Calculated properties

trigonal CIn2NSc4 in P-3m1, no. 164 was studied in PET-MAD-S 1.6 (machine-learned potential), where its compression modulus equals 81 GPa.

trigonal STi2 in P-3m1, no. 164 was studied in PET-OMAD-S (machine-learned potential) (remark: without LO-TO splitting), where its highest optical phonon frequency at Γ equals 410 cm^-1.

Within PBEsol, LiSeSbS in Pm is found to have a cell parameter a of 3.976 Å, a unit-cell parameter b of 3.970 Å, a unit cell dimension c of 5.586 Å, a theoretical density of 4.515 g/cm3, a mean nearest-neighbor separation of 2.550 Å and a ∠(a, c) of the conventional cell of 90.70 °.

orthorhombic Ba2MnO3 in Immm, no. 71 was studied in PBEsol, where its ΔHf equals -2.32 eV atom⁻¹.